[PBEsol on r²SCAN+rVV10 geometries] anatase TiO2 (110) (bulk I41/amd, free-standing slab, 12 cation layers), with 1 adsorbed HF per face in a 25 Å² surface unit cell (remark: not checked against measurements; these methods wrongly put other TiO2 phases below rutile): energy relative to the bulk rutile (P42/mnm) phase and free HF at 0 K = -62.6 meV per cation, energy of the crystal that it was cut from relative to the bulk rutile (P42/mnm) phase = -63.4 meV per cation